Relaxed structures from a DFT study of the reaction cyclo[C(CH2)CCHCHCH]* → cyclo[C(CH)CCHCHCH]* + H* on Si-terminated PtSi(011) (axes b < a < c) precovered with 15.8 Si per nm²

They can include metastable forms and reference structures, such as a clean host or a free molecule. Learned potentials proposed many of the starting structures, and made any amorphous part.

A slab (Pt48Si73), relaxed in rev-vdW-DF2 with the first 48 atoms held:
121
Lattice="13.2958 0 0 -5.9615 11.8844 0 0 0 30" pbc="T T F"
Si 6.135 1.099 6
Si 12.101 1.52 6
Si 1.321 4.07 6
Si 7.286 4.491 6
Si -3.494 7.041 6
Si 2.472 7.462 6
Si 4.988 10.012 6
Si -2.342 10.433 6
Pt 3.877 0.831 6.859
Pt 8.06 2.352 6.859
Pt -0.938 3.802 6.859
Pt 3.245 5.323 6.859
Pt 7.544 6.773 6.859
Pt -1.569 8.294 6.859
Pt 2.729 9.744 6.859
Pt 6.912 11.265 6.859
Pt 10.164 0.376 7.21
Pt 1.167 1.826 7.21
Pt 5.35 3.347 7.21
Pt 9.648 4.797 7.21
Pt 0.535 6.318 7.21
Pt 4.834 7.768 7.21
Pt -4.279 9.289 7.21
Pt 0.019 10.739 7.21
Si 7.906 0.108 8.069
Si 10.422 2.658 8.069
Si 3.091 3.079 8.069
Si 5.607 5.629 8.069
Si -1.723 6.051 8.069
Si 0.793 8.601 8.069
Si 6.758 9.022 8.069
Si -4.021 11.572 8.069
Si 4.608 0.151 9.099
Si 7.124 2.701 9.099
Si -0.206 3.122 9.099
Si 2.31 5.672 9.099
Si 8.275 6.093 9.099
Si -2.505 8.643 9.099
Si 3.461 9.065 9.099
Si 5.977 11.615 9.099
Pt 0.567 0.984 9.958
Pt 4.866 2.433 9.958
Pt 9.049 3.955 9.958
Pt 0.051 5.405 9.958
Pt 4.234 6.926 9.958
Pt 8.533 8.376 9.958
Pt -0.58 9.897 9.958
Pt 3.719 11.347 9.958
Pt 2.134 3.407 10.218
Pt 6.947 0.428 10.27
Pt 11.137 1.963 10.315
Pt 6.374 4.935 10.33
Pt -2.695 6.389 10.307
Pt 1.514 7.889 10.299
Pt 5.823 9.376 10.284
Pt -3.291 10.867 10.325
Si 4.103 4.619 11.021
Si 8.869 1.703 11.136
Si -1.942 4.264 11.141
Si -0.741 7.641 11.134
Si 1.744 10.187 11.132
Si 2.875 1.273 11.196
Si 6.557 7.231 11.151
Si 7.754 10.616 11.169
Si -0.439 1.277 12.222
Si 5.644 1.823 12.246
Si 0.63 4.663 12.23
Si 3.285 7.168 12.205
Si 9.219 7.627 12.23
Si -1.572 10.249 12.243
Si 4.423 10.584 12.201
Si 7.939 4.282 12.263
Pt 1.511 2.513 12.941
Pt 5.268 8.409 12.999
Pt 10.555 0.951 13.087
Pt 3.078 4.866 13.124
Pt 1.024 6.902 13.138
Pt -3.867 9.856 13.124
Pt 0.377 11.496 13.058
Pt 10.006 5.561 13.154
Pt 7.907 2.106 13.333
Pt -1.25 3.437 13.343
Pt -1.669 8.011 13.336
Pt 2.59 9.35 13.296
Pt 7.219 6.351 13.363
Pt 6.723 10.916 13.382
Pt 3.519 0.509 13.475
Si 4.235 2.897 13.915
Si 7.509 8.686 14.148
Si 0.35 9.13 14.149
Si 2.632 11.682 14.112
Si 9.785 3.354 14.237
Si -1.018 5.774 14.226
Si 4.913 6.057 14.152
Si 1.181 0.452 14.304
Pt 6.248 4.012 14.697
Si 2.201 3.753 15.319
Si -0.643 11.8 15.293
Si 11.034 0.344 15.548
Si 1.549 6.041 15.456
Si 3.618 9.024 15.589
Si -3.557 9.435 15.635
Si 11.88 2.549 15.716
Si 9.786 5.75 15.723
Si 5.828 9.978 15.661
Si 8.076 2.183 16.009
Si 7.444 6.305 15.981
Si -1.608 8.095 15.966
Si -2.95 11.717 15.961
Si 5.745 2.094 16.12
Si 3.756 6.763 16.101
Si 0.863 1.972 16.153
Si 0.066 9.793 16.392
Si 2.883 11.859 16.408
Si -0.769 5.916 16.59
Si 7.649 8.673 16.59
Si 9.891 3.57 16.696
Si 5.35 5.143 16.726
Si 3.792 2.997 17.014
Si 2.246 9.825 17.44
Si 2.363 1.195 17.862
